At the r2SCAN level, a neutral Au-on-Ta antisite in Hf2TaAu (space group P4/mmm) (32-atom cell, from the pure elements) shows a formation enthalpy of -0.59 eV.

At the PBEsol level, the H(i)^{0} defect in TiGeO4 (space group Cm, #8) (36-atom cell, from the pure elements) shows a formation enthalpy of -0.04 eV.

According to MS0, the Cl(i)^{0} defect in KNa2SbCl6 (space group R3, #146) (30-atom cell, from the pure elements) (remark: doubtful: it includes the strain energy of another functional's geometry) has a formation enthalpy of 0.67 eV.

According to PET-OMat-S (machine-learned potential), a neutral Hf vacancy in HfNbRh6 (space group P4/mmm) (32-atom cell, from the pure elements) has a formation enthalpy of 5.27 eV.

At the HSE06+D3(BJ) level, a neutral S vacancy (site 1 of 4) in SnPtS4 (space group P-3m1) (36-atom cell, from the pure elements) (remark: doubtful: it includes the strain energy of another functional's geometry) shows a formation enthalpy of 2.14 eV.

At the r2SCAN level, the Mn(Ir)^{0} defect in MnIr3 (space group Pm-3m, #221) (32-atom cell, Ir-rich) (remark: doubtful) shows a formation enthalpy of 0.64 eV.

At the SevenNet-0 (machine-learned potential) level, the Va(H)^{0} defect in BaHBr2 (space group P2/m, #10) (32-atom cell, from the pure elements) shows a formation enthalpy of 2.04 eV.

At the r²SCAN+SOC level, the Va(Ag)^{0} defect in AuAg2 (space group I4/mmm, #139) (27-atom cell, Au-rich) (remark: doubtful: it includes the strain energy of another functional's geometry) shows a formation enthalpy of 0.64 eV.

At the r²SCAN+SOC level, the C(i)^{0} defect in NbO-type MoN (24-atom cell, Mo-rich) shows a formation enthalpy of 0.14 eV.

According to r2SCAN, a neutral Cu-on-In antisite in Y3Cu2In3 (space group P31m) (24-atom cell, from the pure elements) has a formation enthalpy of 1.08 eV.

According to revTPSS, the Va(Bi)^{0} defect in Mg3Rh3Bi (space group R-3m, #166) (28-atom cell, from the pure elements) (remark: doubtful: it includes the strain energy of another functional's geometry) has a formation enthalpy of 2.89 eV.

At the r2SCAN level, the Va(P)^{0} defect in La8SbP3Te4 (space group R-3m, #166) (32-atom cell, from the pure elements) shows a formation enthalpy of 4.59 eV.